Calculated properties

We ran r2SCAN meta-GGA on the strontium molybdenum fluoride SrMoF6 in Fm-3m and found that its magnetization M is 0.25 Bohr magnetons per atom.
We ran DFT (PBEsol) on intermetallic TiIrCoAl in F-43m and found that its magnetization M is 0.25 Bohr magnetons per atom.
When MnAsS4 in C2/m (++− spin pattern) is calculated with rev-vdW-DF2, the magnetization M is 0.12 Bohr magnetons per atom.
When intermetallic CuMoFe2Pt4 in P4/mmm (+1.5% biaxial strain parallel to (001)) is calculated with DFT (PBEsol), the magnetization M is 0.86 Bohr magnetons per atom.
We ran WC on the barium vanadium cobalt phosphide BaVCoP2 in I-4m2 and found that its magnetization M is 0.12 Bohr magnetons per atom.
We ran v2-sregTM on Pd2Pt2Ni7 in C2/m and found that its magnetization M is 0.60 Bohr magnetons per atom.
We ran HSE06 hybrid DFT on intermetallic FeCo2Ga3 in P4/mmm (remark: doubtful: the cell isn't fully relaxed) and found that its magnetization M is 0.89 Bohr magnetons per atom.
When NiAgMn3 in Cm is calculated with DFT-LDA, the magnetization M is 2.15 Bohr magnetons per atom.
We ran optB86b-vdW+SOC on intermetallic NbCo2Pt in P4/mmm (at the lattice parameters of VCo2Pt) and found that its magnetization M is 0.19 Bohr magnetons per atom.
We ran DFT (PBEsol) on the tin vanadium platinum selenide SnVPt2Se8 in P2/m and found that its magnetization M is 0.11 Bohr magnetons per atom.
We ran OFR2 on TiW3C2N2 in P3m1 and found that its magnetization M is 0.09 Bohr magnetons per atom.
When intermetallic Fe5Pt4Ni in Pmmm (+3.6% biaxial strain in (001), no Poisson relaxation) is calculated with DFT (PBEsol), the magnetization M is 1.66 Bohr magnetons per atom.
We ran BLYP on FePt2Ni in I4/mmm and found that its magnetization M is 1.13 Bohr magnetons per atom.
We ran PBEsol+U on LaCrCl2F4 in I4/mmm (spins alternating (101) planes) and found that its magnetization M is 0.00 Bohr magnetons per atom.
When intermetallic MnFeCo20Ni2 in Amm2 is calculated with r2SCAN meta-GGA, the magnetization M is 1.79 Bohr magnetons per atom.
We ran DFT (PBEsol) on intermetallic PtMn7 in P-6m2 (at the lattice parameters of PtNi7) (remark: doubtful) and found that its magnetization M is 0.11 Bohr magnetons per atom.
When VO2(R) (+1.2% uniaxial deformation along [110]) is calculated with vdW-DF-cx, the magnetization M is 0.33 Bohr magnetons per atom.
When intermetallic Ni6AgCu in C2/m is calculated with DFT (PBEsol), the magnetization M is 0.38 Bohr magnetons per atom.
We ran DFT (PBEsol) on the titanium platinum germanide Ti4Pt7Ge6 in Im-3m (under 2.5 GPa) and found that its magnetization M is 0.24 Bohr magnetons per atom.
When the copper fluoride CuF3 in C2/m (+4.5% [010]/[001] shear strain) is calculated with r2SCAN+D3(BJ), the magnetization M is 0.50 Bohr magnetons per atom.
We ran rSCAN on FeTiAs in P-62m (remark: doubtful: it relaxed to a cell whose proportions differ from the given one's by over 8%) and found that its magnetization M is 0.71 Bohr magnetons per atom.
We ran HSE06 hybrid DFT on SrCu3Ge4O12 in Im-3 (+1% biaxial strain parallel to (001)) and found that its magnetization M is 0.15 Bohr magnetons per atom.
When the magnesium chromium vanadium sulfide MgCr3VS8 in R3m is calculated with DFT (PBEsol), the magnetization M is 0.69 Bohr magnetons per atom.
When intermetallic CoPd4In3 in P2/m (+1.6% biaxial strain in (001), no Poisson relaxation) is calculated with HSE12, the magnetization M is 0.00 Bohr magnetons per atom.